Calculated properties

Task: estimate the rev-vdW-DF2//r²SCAN+rVV10 result for the reaction O-H* + O-AlMe2* → (O)2AlMe* + CH4 (later ligand exchange; following O-H* + AlMe3 → O-AlMe2* + CH4; the grafted Al is bonded to one O and one OH of the surface) on a-InGaZnO4 surface, OH coverage 6.9 nm⁻² (1.16 nm² supercell) (remark: not checked against measurements; one patch of a glass that a learned potential made).
Answer: reaction energy to the separated products -0.61 eV, ΔEr to the adsorbed product state, prior to desorption -0.73 eV and E_des (product) 0.12 eV

Task: estimate the r²SCAN+rVV10//rev-vdW-DF2 result for loss of one I atom from adsorbed SiIOCH(CH3)2 to the surface, forming SiOCH(CH3)2* and I*, on Si-terminated TiSi2 (C54) (111) (remark: not checked against measurements).
Answer: reaction energy for separately adsorbed reactants and products 0.06 eV

Task: estimate the r²SCAN+rVV10//rev-vdW-DF2 result for (CH3)2NNH2* dissociation into N(CH3)2* and NH2* on the Hf/N-terminated HfN(100) surface (remark: not checked against measurements; the program warned about an electronic state).
Answer: reaction energy for separately adsorbed reactants and products -2.87 eV

Q: What does r²SCAN+rVV10 give for the reaction TiCl4 → TiCl3* + Cl* (dissociative adsorption) on pristine W(110) surface (1.13 nm² supercell) (remark: not checked against measurements)?
A: The reaction energy ΔE, separated reactants → product, at the most favorable site found is -3.79 eV.

Task: estimate the r²SCAN+rVV10//rev-vdW-DF2 result for the reaction CH2CC* → CHCC* + H* on Ru(0001) (remark: not checked against measurements).
Answer: reaction energy for separately adsorbed reactants and products -0.09 eV

Task: estimate the rev-vdW-DF2 result for the reaction COH* → CO* + H* on Si-terminated hexagonal MoSi2(10-11) (remark: not checked against measurements).
Answer: reaction energy for separately adsorbed reactants and products -0.97 eV

Q: What does RPBE//rev-vdW-DF2 give for the elementary step AlH2(N(CH3)3)* → AlH(N(CH3)3)* + H* over the Cu(111) slab (remark: this method puts whole depositions too far uphill)?
A: The reaction energy for separately adsorbed reactants and products is -0.07 eV.

Q: What does rev-vdW-DF2//r²SCAN+rVV10 give for the reaction SiH2* → SiH* + H* (decomposition of an adsorbed fragment; the group's H moves to a surface Si atom that is bonded to its site) bridging neighbouring atoms of two dimers in one row (Si and Si) on otherwise pristine Si(001)-2×1 surface except for one Ge atom located just underneath the site (2.36 nm² supercell) (remark: not checked against measurements)?
A: The ΔE to the best-site product found is -0.59 eV.

Q: What does RPBE//rev-vdW-DF2 give for H transfer from adsorbed cyclo[C(CH2)CCHCHCH] to the Si-terminated PtSi(011) surface (indexed with b < a < c) to form adsorbed cyclo[C(CH)CCHCHCH] (remark: not checked against measurements)?
A: The reaction energy for separately adsorbed reactants and products is -0.44 eV.

Q: What does HSE06-D3(BJ)//r²SCAN+rVV10 give for the reaction N-H* + MoCl5 → N-MoCl4* + HCl at a full inhibitor layer of butylamine (bound by BuNH2 → C4H11N*; 1.7 per nm²) on a-Si3N4 surface bearing 4.3 NH2 groups and 4.3 NH groups per nm² (surface cell area 1.16 nm²) (remark: not checked against measurements; its edge-sharing tetrahedra may be unusually reactive; its electronic state is in doubt; one patch of a glass that a learned potential made; the separated products may be too high; the slab has a lower form)?
A: The energy of the separated products relative to the separated reactants is -1.70 eV.

Task: estimate the optB88-vdW//rev-vdW-DF2 result for the ligand-dissociation step Ni(cyclo[CCHCHCHCH])(NO)* ⟶ Ni(NO)* + cyclo[CCHCHCHCH]* at the Ni(111) surface (remark: this method puts whole depositions too far uphill; a ligand is bound by another atom than usual).
Answer: reaction energy for separately adsorbed reactants and products 1.11 eV

Q: What does r²SCAN+rVV10//rev-vdW-DF2 give for the reaction Zr(Cp)* + H* → Zr* + CpH* on Si-terminated ZrSi2(021) (axes c < a < b) (remark: this method puts whole depositions too far uphill)?
A: The reaction energy for separately adsorbed reactants and products is 1.95 eV.

Task: estimate the RPBE//rev-vdW-DF2 result for the surface reaction SiH3CH3_ads → CH3_ads + SiH3_ads on CoSi2(111), Si termination (remark: not checked against measurements).
Answer: reaction energy for separately adsorbed reactants and products -0.44 eV

Task: estimate the optB88-vdW//rev-vdW-DF2 result for the reaction cyclo[CH2CH2CH2CH2CH2CH2CH2CH]* → cyclo[CH2CH2CH2CH2CH2CH2CHCH]* + H* on Al/Ir-terminated IrAl(110) (remark: not checked against measurements).
Answer: reaction energy for separately adsorbed reactants and products -0.67 eV

Q: What does rev-vdW-DF2//r²SCAN+rVV10 give for the reaction SnCl4 → SnCl3* + Cl* (opening one of the surface's Si-Si bonds) on Si(110) covered by a monolayer of hydrogen (one atom bound to each uppermost Si) (surface cell area 1.25 nm²) (remark: not checked against measurements)?
A: The ΔE_rxn (separated reactants → adsorbed products) is 0.36 eV.

Q: What does r²SCAN+rVV10//rev-vdW-DF2 give for CH2NH2(ads) → CH2NH(ads) + H(ads) on the Co(0001) surface (remark: not checked against measurements)?
A: The reaction energy for separately adsorbed reactants and products is -0.34 eV.